According to DFT-LDA, orthorhombic ordered Sn0.5Ge0.5S0.5Se0.5 (No. 26) has a direction-averaged hole mass mh (harmonic mean) of 0.372 m₀.